First-principles data

SrBaHfTiO6 (P4/mmm)
functional: HSE03
computed smallest direct gap: 3.156 eV

Mo₂W₃TaN₆ (P3m1), ε_biax = -1.6% in the (0001) plane
functional: r²SCAN
lattice constant a: 2.833 Å
lattice constant c: 17.44 Å
density: 13.82 g/cm³
mean distance to the nearest neighbour: 2.171 Å
shortest distance from Mo to its first shell of neighbours: 2.194 Å
longest distance from Mo to its first shell of neighbours: 2.233 Å

Nb₂Te₃Se, isolated sheet
functional: DFT-LDA
density of states within about 0.2 eV of the Fermi level: 0.775 states/eV per atom

Co₃Pd₃GeSi₂ (P6̄)
functional: GGA-PBE
remark: doubtful: it includes the strain energy of another functional's geometry
formation energy: -0.4 eV/atom